{"compound": "cerium titanium germanide CeTiGe", "space_group": "No. 139", "system": "(001) slab, t_film = 7.9 Å", "method": "WC", "electronic DOS in a window of about ±0.2 eV centered on the Fermi energy [states/eV per atom]": 3.251, "spin polarization ratio near the Fermi energy [%]": 46.42, "highest spin moment of any atom [μ_B]": 0.741}
{"compound": "D019 Fe3Sn", "space_group": "No. 194", "system": "Cd_Fe center, 1/18 substitution", "method": "GGA-PBEsol", "ΔE_sub [eV]": 1.5}
{"compound": "cubic PdSe2", "method": "HSE", "electronic DOS in a window of about ±0.4 eV centered on the Fermi energy [states/eV per atom]": 0.431}
{"compound": "ordered InAs0.4Sb0.6", "space_group": "No. 12", "system": "neutral Va_In center (next to 3 As and 3 Sb), supercell size: 30 atoms, reference: pure elements", "method": "r²SCAN", "energy of formation [eV]": 0.5}